Calculated properties

hybrid DFT (HSE06) run on H_i near the a-HfO2/a-SiO2 interface, 2.1 Å inside a-SiO2 from interface 1, coordinated by 1 O (q = +1) or by 1 Hf and 1 Si (q = -1) (remark: one site in one model) finished: total spin magnetisation in charge state +1 = 0.00 Bohr magnetons, H–O bond length, the shortest bond of the H atom, in charge state +1 = 0.963 Å, IAO partial charge on H (charge state +1) = 0.44 e
r²SCAN+rVV10//rev-vdW-DF2 run on CH3CHNCH3 adsorbate on RuAl(100), Al-terminated (remark: the same calculation in rev-vdW-DF2 missed its lab check on binding energies) finished: harmonic Gibbs free energy of adsorption at 10 Pa and 200 °C = 0.03 eV, harmonic Gibbs free energy of adsorption at 10 Pa and 300 °C = 0.32 eV, harmonic Gibbs free energy of adsorption at 10 Pa and 400 °C = 0.60 eV
r²SCAN on r²SCAN+rVV10 geometries run on bare, unpassivated (100) TiN, reacted Cl2 (split into 2 × Cl (on Ti)), at a coverage of 0.86/nm² (remark: other products may be lower) finished: electron work function (EWF) with adsorbate = 4.31 eV
PBEsol + Landauer transport run on Co at the symmetric tilt GB in hcp Ru with boundary plane (10-12) and tilt axis [1-210], Ru-site substitution, solute areal density 2.92 nm⁻² (remark: the same calculation in r2SCAN missed its lab check on pure metals' clean boundaries; what a magnetic solute adds depends strongly on the functional; the functionals differ on the solute's moment; may not be converged; its magnetic state is unsure) finished: excess specific resistance relative to the clean boundary = -0.045 fΩ m², RA = 0.499 fΩ m², mean probability of electron backscattering at the interface = 46.3 %, area-normalized Landauer conductance = 0.9281 ×10¹⁵ S/m²
CCSD(T)//ωB97X-D3(BJ) run on gas-phase dissociative electron attachment e⁻ + Rh(allyl) → Rh⁻ + allyl (remark: not checked against measurements; some of this molecule's thresholds have a large triples correction; an atom's spin-orbit lowering may be too small) finished: thermodynamic threshold energy at 0 K = 2.13 eV
r²SCAN+rVV10 run on a single Mo adatom on bare ZrN(100), unreacted with the surface (remark: this method missed its lab check) finished: adatom binding energy E_b, free-atom reference (positive = bound) = 2.69 eV
HSE06 (relaxed in HSE06) run on O-vacancy defect in a-In-Ga-Zn-O of metal composition In:Ga:Zn = 2:1:3 (atomic), structure 4, 162 atoms per cell, E_F = E_C, μ = ½E(O2) (remark: a learned potential made the glass; not checked against measurements; corrected for the glass's own relaxation) finished: formation energy of the most favorable site in the +2 charge state = 1.42 eV
DFT (r2SCAN) run on B on W's site in amorphous W2N, mean over sites (remark: not checked against measurements; a learned potential made the glass; some hops differ from the host atom's; only 1 site gave a value; sites were chosen for an easy hop of the host's atom) finished: binding energy to a neighboring W vacancy (positive = attractive) = 0.02 eV, difference in vacancy-mediated diffusion activation energy from W self-diffusion, taken as barrier difference less vacancy binding energy = -0.01 eV
DFT (r2SCAN) run on wurtzite ZnO (space group P63mc), vacancy of O next to a vacancy of O, in its lowest form at each charge (remark: the pair may not be bound; not checked against measurements) finished: relaxation volume in charge state 0 = -18.2 Å3, formation energy sensitivity to equibiaxial tensile strain in the (001) plane for the defect with charge 0, ∂E_form/∂ε = 200 meV/%, lowest slope of formation energy vs. tensile strain among defect orientations, uniaxial stress along [100], charge 0 = 49 meV/%, dE_f/dε for uniaxial stress ∥ [100] (ε > 0 in tension, q = 0, max. over orientations) = 55 meV/%
rev-vdW-DF2 on r²SCAN+rVV10 geometries run on one Re atom on free-standing monolayer 1H-MoS2 with two neighbouring empty S columns (remark: the same calculation in r2SCAN+rVV10 missed its lab check) finished: energy relative to an adatom on the pristine sheet at its deepest site = -4.14 eV, energy at the top of the pass-through path measured from the adatom state on the pristine monolayer = -2.29 eV
ωB97X-D3(BJ) run on gaseous BOI⁺, doublet, cation of: iodooxoboron finished: stockholder (Hirshfeld) charge on B = 0.36 e, stockholder (Hirshfeld) charge on O = -0.20 e, stockholder (Hirshfeld) charge on I = 0.84 e, Hirshfeld spin population ρ_spin(B) = -0.03, Hirshfeld spin population ρ_spin(O) = 0.16, Hirshfeld spin population ρ_spin(I) = 0.87
HSE06 on r²SCAN geometries run on low-density amorphous structure of InGaZnO4 at 5.24 grams per cubic centimetre, In atom (bonded to 5 O; 3.74 Å from the defect) at an O vacancy (charge +2; the missing O was bonded to 2 Ga and 1 Zn; nearest metals Zn at 2.8 Å, Ga at 3.0 Å, Ga at 3.1 Å, Ga at 3.1 Å and Zn at 3.1 Å) (remark: such values missed their lab check, which had only other elements; a learned potential made the glass; includes a lasting rearrangement of the glass) finished: C_Q (e²qQ/h) of ¹¹⁵In = -355 MHz